Computed values

Calculations on HfLi4Hg [C2/m, no. 12] with HSE06 yield a calculated band-gap energy of 0.0 eV.